Computed values

Compound & Symmetry & Case & Theory & Remark & Highest phonon wavenumber at q = 0 (without LO–TO splitting) [cm^-1] \\
\hline
tetragonal AlCuNi$_2$ & P4/mmm, No. 123 & - & MACE-MPA-0 (machine-learned potential) & without LO-TO splitting & 299 \\
monoclinic BiNa$_2$Te$_4$Y & P2/m, No. 10 & (100) in-plane biaxial strain of +1% & r²SCAN & without LO-TO splitting & 171 \\